DFT results

crystal	case	functional	remark	result
adsorbed SiHOC(CH3)(CHC(CH3)(O)) on Rh(211)	-	rev-vdW-DF2	a bond is so stretched that an adsorbate may be little more than its pieces; some starts fell apart, so it may be short-lived	net Bader charge on the adsorbate 0.39 e; work function change on adsorption (one adsorbate per 1.07 nm²) -0.59 eV; highest harmonic wavenumber of the adsorbate 3032 cm-1
P21/c-phase HfO2 with 3.12% of cation sites Y, 3.12% of cation sites Gd and 1.56% of O sites vacant to compensate charge	stress-free, Hf30YGdO63 SQS supercell, one configuration	r2SCAN+rVV10	-	monoclinic angle 99.1 degrees; volume per cation site 34.64 Å³